(111)-oriented Ba2PtHfO6 surface (Fm-3m), terminated by a half-occupied layer of Pt, with BaO3 beneath, from the bulk band edges by r²SCAN → ionization energy 4.41 eV
Co2(OH)3Cl (C2/m), (31-1) surface, ending in OHCl over 2 Co, from the bulk band edges by HSE06 → ionization energy 7.35 eV
YSc3(BO3)4 (R32), (01-12) surface, ending in half a plane of O over YBO (out of YScB2O2), half a plane of O and O, from the bulk band edges by r²SCAN → ionization energy 7.01 eV
LiEu4(CN2)3I3 (P63/mmc), (11-21) surface, ending in N over I, Eu, N, LiC2 (out of LiC3), N, Eu, I, N and Eu2I, from the bulk band edges by r²SCAN → ionization energy 2.75 eV
Ag2AlBSe4 (I-4), (101) surface, ending in Se over B, from the bulk band edges by r²SCAN → ionization energy 5.90 eV
La6Ti3S14 (P3), (10-10) surface, ending in S over S, La, TiS and LaS, from the bulk band edges by HSE06 → ionization energy 4.73 eV
(101)-oriented Sr2WO5 surface (Pnma), terminated by 2 O, with Sr beneath, from the bulk band edges by r²SCAN → ionization energy 5.48 eV
(100)-oriented Zn3BeSe4 surface (P-43m), terminated by a half-occupied layer of Zn, with 2 Se beneath, from the bulk band edges by r²SCAN → ionization energy 5.60 eV